Computed values

monoclinic VNb2TaO8 [P2/m, no. 10] was studied in DFT (LDA), where its mean density of states in a window of roughly ±0.4 eV centred on E_F equals 0.511 states/eV per atom, its spin polarisation of the electronic states near the Fermi level equals 28.20 % and its maximum site-projected spin moment equals 1.665 μ_B.